Simulation summary

crystal & symmetry & theory & remark & result \\
\hline
tetragonal MgAlScCd & I4/mmm & DFT-r2SCAN & - & density ρ 4.304 g cm⁻³; mean NN distance 2.996 angstrom; a 4.411 angstrom; c 16.55 angstrom; average distance from Mg to its 14 nearest neighbors 3.238 angstrom; average distance from Al to its 14 nearest neighbors 3.212 angstrom \\
orthorhombic Co$_5$Al$_5$Ga & Imm2 & DFT-r2SCAN & - & density ρ 6.226 g cm⁻³; mean NN distance 2.423 angstrom; a 3.998 angstrom; b-axis length 11.98 angstrom; c 5.563 angstrom; average distance from Ga to its 12 nearest neighbors 2.629 angstrom \\
trigonal Mg$_2$MnBr$_6$ & P$\bar{3}$1m & r2SCAN+rVV10 & - & density ρ 4.059 g cm⁻³; mean NN distance 2.672 angstrom; a 6.635 angstrom; c 6.256 angstrom; average distance from Br to its 3 nearest neighbors 2.675 angstrom \\
monoclinic Nb$_2$CoRuAl & C2/c & DFT-r2SCAN & - & density ρ 8.078 g cm⁻³; mean NN distance 2.429 angstrom; a 8.341 angstrom; b-axis length 5.204 angstrom; c 8.130 angstrom; conventional-cell β 119.7 ° \\
orthorhombic LaAgGa$_2$In & F222 & DFT-r2SCAN & - & density ρ 7.606 g cm⁻³; mean NN distance 2.737 angstrom; average distance from In to its 4 nearest neighbors 2.719 angstrom \\
monoclinic ordered MgZnSn$_{0.5}$Si$_{0.5}$O$_4$ & C2/m & DFT-r2SCAN & - & density ρ 5.006 g cm⁻³; mean NN distance 1.900 angstrom; a 10.38 angstrom; b-axis length 5.900 angstrom; c 5.960 angstrom; conventional-cell β 124.4 ° \\
triclinic ordered Mg$_{0.5}$Zn$_{0.125}$Cd$_{0.375}$S & P1 & DFT-HSE06 & - & density ρ 3.364 g cm⁻³; mean NN distance 2.436 angstrom; a 7.713 angstrom; b-axis length 7.717 angstrom; c 8.104 angstrom; average distance from Cd to its 4 nearest neighbors 2.538 angstrom \\
tetragonal Fe$_2$CoRu$_5$Ga$_8$ & I4/mmm & DFT-r2SCAN & doubtful & density ρ 9.741 g cm⁻³; mean NN distance 2.554 angstrom; a 4.278 angstrom; c 22.98 angstrom; average distance from Co to its 8 nearest neighbors 2.577 angstrom; average distance from Ru to its 8 nearest neighbors 2.582 angstrom \\
Zr3Sn & Pmmn & DFT-r2SCAN & - & density ρ 7.263 g cm⁻³; mean NN distance 3.052 angstrom; a 5.141 angstrom; b-axis length 6.108 angstrom; c 5.715 angstrom; average distance from Zr to its 12 nearest neighbors 3.175 angstrom \\
Ba3Rh3CuIr2Sn6 & F222 & DFT-r2SCAN & - & density ρ 8.539 g cm⁻³; mean NN distance 2.783 angstrom; a 6.347 angstrom; b-axis length 11.53 angstrom; c 19.99 angstrom; average distance from Ir to its 4 nearest neighbors 2.628 angstrom \\
monoclinic Ge$_2$Sb$_2$Se$_5$ & Cm & DFT-r2SCAN & - & density ρ 5.420 g cm⁻³; mean NN distance 2.621 angstrom; a 12.74 angstrom; b-axis length 5.706 angstrom; c 8.974 angstrom; conventional-cell β 132.6 ° \\
La7YO12 & Pm & DFT-HSE06 & - & density ρ 6.746 g cm⁻³; mean NN distance 2.381 angstrom; a 6.248 angstrom; b-axis length 3.555 angstrom; c 13.89 angstrom; conventional-cell β 90.85 ° \\
trigonal Sc$_3$AgZn$_8$ & P3m1 & DFT-r2SCAN & - & density ρ 6.589 g cm⁻³; mean NN distance 2.685 angstrom; a 5.144 angstrom; c 8.423 angstrom; average distance from Sc to its 16 nearest neighbors 3.050 angstrom; average distance from Ag to its 16 nearest neighbors 3.046 angstrom \\
orthorhombic Ca$_4$MgTe$_5$ & Immm & DFT-r2SCAN & - & density ρ 4.354 g cm⁻³; mean NN distance 3.115 angstrom; a 4.444 angstrom; b-axis length 6.337 angstrom; c 22.28 angstrom; average distance from Te to its 6 nearest neighbors 3.155 angstrom \\
cubic ordered Zr$_{0.25}$Ti$_{0.75}$NiGe & P$\bar{4}$3m & DFT-HSE06 & - & density ρ 6.927 g cm⁻³; mean NN distance 2.438 angstrom; a 5.669 angstrom; average distance from Ti to its 4 nearest neighbors 2.438 angstrom; average distance from Zr to its 4 nearest neighbors 2.507 angstrom \\
triclinic Ba$_4$MnNi$_3$As$_4$N$_2$ & P1 & DFT-r2SCAN & doubtful & density ρ 6.112 g cm⁻³; mean NN distance 2.268 angstrom; a 6.256 angstrom; b-axis length 6.730 angstrom; c 8.258 angstrom; average distance between each Ni atom and its closest neighbour 1.797 angstrom \\